First-principles data

Q: What does DFT-PBEsol give for the (001) surface of Hf2Ag (I4/mmm) (5.9 Å film)?
A: The calculated VBM–CBM gap is 0.00 eV.

Task: estimate the DFT-PBEsol result for a (0001) film of Si3N4 (about 7 Å thick).
Answer: calculated VBM–CBM gap 1.90 eV